Computed values

1. clean GaN(10-10) under −3.0% biaxial strain, neutral C atom on N's site, 1.24 nm² slab cell: RPBE//r2SCAN+rVV10 (remark: r2SCAN+rVV10 missed its lab check) ΔE$_{seg}$(L6→L1, the top layer), negative for favourable segregation -0.29 eV, ΔE$_{seg}$ from layer 6 to layer 2, negative when the atom prefers layer 2 -0.43 eV, ΔE$_{seg}$(L6→L3), negative for favourable segregation 0.02 eV, ΔE$_{seg}$ (L6 → L4), <0 favourable -0.08 eV